{"formula": "PF2O/Mo(110) adsorption system", "xc": "r2SCAN+rVV10//rev-vdW-DF2", "remark": "the same calculation in rev-vdW-DF2 missed its lab check", "formation energy referenced to gas-phase H2O, PH3, HF and H2 [eV]": -4.00}
{"formula": "amorphous Ga2O3 containing an Cl_i defect", "case": "position occupied in the -1 charge state by chloride, with Ga–Cl bond distances of 2.35 and 2.55 Å, ε_F at the CBM, Cl chemical potential taken from ½Cl2", "xc": "r2SCAN meta-GGA", "remark": "a learned potential made the glass; not checked against measurements; one site in one model", "energy of formation for charge state -1 [eV]": -0.64}
{"formula": "near-interface V_O in a SiO2/Si3N4 stack", "case": "site in the amorphous SiO2 film, 4.0 Å off interface 1, CN = 2 (Si), electron chemical potential at the a-Si3N4 VBM, with respect to O2 molecules", "xc": "r2SCAN meta-GGA", "remark": "one site in one model; not checked against measurements", "formation energy for a defect charge of 0 [eV]": 4.91}
{"formula": "atomic H adsorbed on Si-terminated C54-TiSi2(111)", "xc": "rev-vdW-DF2", "remark": "this method missed its lab check", "formation energy w.r.t. H2 gas [eV]": -0.26}